First-principles data

Formula  Space group  System  measured  Theory  Remark  Result
Ca2MnNi4Ge3  C222  -  -  r²SCAN  not the ground state  electronic DOS in a window of about ±0.4 eV centered on the Fermi energy 0.621 states/eV per atom; spin polarization around the Fermi energy 0.28 %; maximum local spin moment 3.882 μ_B
MnAu2  Pnma  -  MnAu2 (tetragonal, I4/mmm): ordered moment = 3.04 μB (for Mn, 290 K)  r²SCAN  -  electronic DOS in a window of about ±0.4 eV centered on the Fermi energy 0.397 states/eV per atom; maximum local spin moment 4.166 μ_B
TiMoMn$_4$  #216  Mn$_{Ti}^{×}$ defect, supercell size: 24 atoms  -  HISS  -  electronic DOS in a window of about ±0.4 eV centered on the Fermi energy 0.411 states/eV per atom; spin polarization around the Fermi energy 12.44 %; net magnetic moment of the simulation cell (spin only) 45.34 μ_B; maximum local spin moment 3.901 μ_B
IrSn$_2$  #225  Co$_{Sn}$ defect, on 1 of 16 sublattice sites  -  HSE06  -  electronic DOS in a window of about ±0.4 eV centered on the Fermi energy 0.401 states/eV per atom; spin polarization around the Fermi energy -2.08 %; net magnetic moment of the simulation cell (spin only) 2.598 μ_B; maximum local spin moment 2.305 μ_B
WPt$_6$In  #123  Sn$_{In}$ defect, on 1 of 4 sublattice sites  -  r2SCAN+SOC  -  electronic DOS in a window of about ±0.4 eV centered on the Fermi energy 0.610 states/eV per atom
TaNb2Ge2  P4/mbm  In substituting for Ge, 1 in 12  -  r2SCAN+SOC  -  electronic DOS in a window of about ±0.4 eV centered on the Fermi energy 0.485 states/eV per atom
Zr5Te6  P-3m1  Br substituting for Te (site 3 of 3), 1 in 18  -  OFR2  -  electronic DOS in a window of about ±0.4 eV centered on the Fermi energy 0.603 states/eV per atom
Ca$_2$RuIr$_3$Si$_4$  #115  Sr$_{Ca}$ defect, on 1 of 8 sublattice sites  -  r²SCAN  -  electronic DOS in a window of about ±0.4 eV centered on the Fermi energy 0.430 states/eV per atom